Q: What does B3LYP-D4/C-PCM give for the first intermediate in NH<sub>3</sub>-induced Ti–O bond rupture in water for a Ti(OH)<sub>3</sub>–OTi(OH)<sub>3</sub> cluster representing TiO<sub>2</sub> (3 further explicit waters, etchant at 1 mol/L, a path on which the metal first binds the new group; at this point: with the bond whole and a new group other than water on the metal)?
A: The internuclear distance of the scissile Ti–O bond to the leaving group is 1.958 angstrom, the titanium–nitrogen distance in the new bond is 2.205 angstrom and the entering group–reaction centre–leaving group bond angle is 83 °.

Q: What does PBE0-D3(BJ)//ωB97X-D3(BJ) give for the gas-phase dissociative ionization e⁻ + Mo(MeCp) → Mo + MeCp⁺ + 2 e⁻ (remark: not checked against measurements; a ground state's spin is unsure)?
A: The thermodynamic threshold energy at 0 K is 9.98 eV.